Calculated properties

Ti3P2S8 [P-3m1, No. 164] by HSE06 -> calculated bandgap 0.55 eV
KNaTeO3·3H2O [P31c, No. 159], at T = 300 K by r²SCAN -> 90% quantile of the κ_L-weighted phonon frequency distribution 116 cm^-1
SiPN3 [P21] by r²SCAN -> hole-polaron mass m_pol 3.3 m_0
Ni3Pt2 [P21/m, No. 11] by r2SCAN + SOC -> magnetocrystalline anisotropy energy per unit volume 2.10 MJ/m³, magnetic anisotropy energy (MAE) 0.28 meV per magnetic atom, anisotropy field B_a 9.7 T, magnetic hardness parameter κ 2.99, theoretical maximum energy product 59 kJ/m³
double perovskite Sr2YbIrO6 by r²SCAN -> abs(C_Q) for Ir 229 MHz, highest-frequency Ir NQR line 119 MHz
SrPd2In [R-3m, No. 166] by r²SCAN -> visible light transmittance of a 10 nm film 43 %
FrAuSn2 [Cmcm] by r²SCAN -> gold electric field gradient (V_zz) 23.1 ×10²¹ V/m², asymmetry parameter η of the Au EFG tensor 0.25, abs(C_Q) for Au 306 MHz, highest-frequency Au NQR line 155 MHz
NiCrCl6 [P-31m, No. 162] by HSE06 -> calculated bandgap 0.11 eV